Calculated properties

* amorphous InGaZnO4 (cooled at 270 K/ps), O atom (neighbours Zn at 1.93 Å (which has 4 O), Zn at 1.99 Å (5 O), Zn at 2.03 Å (6 O), In at 2.09 Å (5 O)), defect-free, quenched sample 7, 1 eV broadening, energy scale calibrated to ZnO's measured peak: r²SCAN with half a core hole (remark: such values missed their lab check; a learned potential made the glass) photon energy at which the O K-edge absorption cross section first reaches 0.25 Mb 531.34 eV, intensity-weighted mean energy of the O K-edge absorption (528–548 eV) 539.12 eV, 1st peak energy in O K-XANES (of 4 peaks) 535.0 eV, absorption peak position E_peak at the O K edge (peak 2 of 4) 536.6 eV, energy position of peak 3 of 4 in the O K-edge absorption spectrum 541.5 eV, energy position of peak 4 of 4 in the O K-edge X-ray absorption near-edge structure 547.3 eV
* rutile TiO2 (P42/mnm), Mn on Ti's site, charge -1, spin 2, about D2h symmetry: PBEsol on HSE06 geometries spin population summed over all Mn atoms 3.44 electrons, spin population summed over all O atoms 0.20 electrons, spin population summed over all Ti atoms 0.36 electrons
* F migration at Ru(0001) (toward the bulk), the most weakly bound atom of an adsorbed layer of 5.2 F atoms/nm² (3 per cell), with the others left on the surface, from its most stable site on the surface to that 2.15 to 4.3 Å deep: rev-vdW-DF2 (remark: not checked against measurements; the saddle leads to a state with a displaced host atom; the saddle leads to a state with another adatom moved) overall electronic energy barrier (w/o ZPVE) 7.82 eV, zero-point vibrational energy (ZPVE) correction to the barrier height 0.03 eV, rate prefactor ν at 300 °C 5.1e+11 s⁻¹
* hafnon (HfSiO4), vanadium-on-Hf substitution, total magnetic moment 0 μB for q = +1 and 1 μB for q = 0: DD-r²SCAN + one-dimensional multiphonon theory with HSE06 coupling (remark: such values missed their lab check badly, and real capture can be far faster) direct nonradiative multiphonon hole capture cross section at T = 300 K, initial charge state 0 3.4e-17 cm²